Calculated properties

MnS (I-4m2) / r²SCAN+rVV10 / calculated widest gap in the density of states around E<sub>F</sub> 2.064 eV / calculated gap between the highest occupied and lowest unoccupied levels 2.064 eV